DFT results

formula  space group  system  functional  surface energy γ [J/m^2]
hexagonal La2O3  P-3m1  (0001) surface, 6.0 Å film  MACE-MPA-0+D3(BJ) (machine-learned potential)  0.9
AlGa₂PAs₂(100)  No. 44  8.0 Å film  DFT-PBE  0.7